formula  space group  method  result
BaTa2F11  Ibam  HSE  magnitude of the largest Ta magnetic moment within atomic spheres 0.20 μB
GaInMgSe₄  I4̄  r2SCAN+rVV10  dNN(Ga–Se) 2.42 Å; dNN(Mg–Se) 2.58 Å; dNN(In–Se) 2.60 Å
RhTl₂LiCl₆  P3̄m1  r2SCAN+rVV10  electron effective mass 1.50 m_0
TaRb₂Br₆  Fm3̄m  r2SCAN+rVV10  dNN(Ta–Br) 2.57 Å; dNN(Rb–Br) 3.71 Å